Calculated properties

compound; symmetry; theory; result
CaMgAgGa2; I-4m2; r²SCAN; "shortest Ga–Ga distance 2.48 Å; Ag–Ga nearest-neighbor distance 2.73 Å; Mg–Ga nearest-neighbor distance 2.73 Å; Ca–Ga nearest-neighbor distance 3.21 Å"
Al4Pd2ScCa; Amm2; r²SCAN; "Pd–Al nearest-neighbor distance 2.53 Å; Sc–Pd nearest-neighbor distance 2.76 Å; Ca–Pd nearest-neighbor distance 2.77 Å"
Sn2AgGeTe4; P2/m; r²SCAN+rVV10; "Ge–Te nearest-neighbor distance 2.97 Å; Ag–Te nearest-neighbor distance 2.98 Å; Sn–Te nearest-neighbor distance 3.09 Å"
Tb5Br8; C2/m; r²SCAN+rVV10; Tb–Br nearest-neighbor distance 2.82 Å
OsK2Br6; I4/mmm; r²SCAN+rVV10; "Os–Br nearest-neighbor distance 2.45 Å; K–Br nearest-neighbor distance 3.57 Å"
AgLaBaTe3; P21/m; r²SCAN+rVV10; "Ag–Te nearest-neighbor distance 2.86 Å; La–Te nearest-neighbor distance 3.17 Å; Ba–Te nearest-neighbor distance 3.51 Å"
La6NTe5; C2/m; r²SCAN+rVV10; "La–N nearest-neighbor distance 2.67 Å; La–Te nearest-neighbor distance 3.18 Å"
SnCa2N2; Cmce; r²SCAN; "Sn–N nearest-neighbor distance 2.06 Å; Ca–N nearest-neighbor distance 2.41 Å"
UHgTl2Br6; P1; r²SCAN+U; "U–Br nearest-neighbor distance 2.78 Å; Tl–Br nearest-neighbor distance 3.27 Å; Tl–Hg nearest-neighbor distance 3.53 Å"
La5TlTe4; I4/m; r²SCAN+rVV10; "Tl–La nearest-neighbor distance 3.20 Å; La–Te nearest-neighbor distance 3.24 Å"
Au4Cu2Ca3; C2/m; r²SCAN; "Cu–Au nearest-neighbor distance 2.54 Å; Ca–Au nearest-neighbor distance 3.07 Å"
AlAg4Y5; P4/mmm; r²SCAN; "Y–Ag nearest-neighbor distance 3.12 Å; Y–Al nearest-neighbor distance 3.14 Å"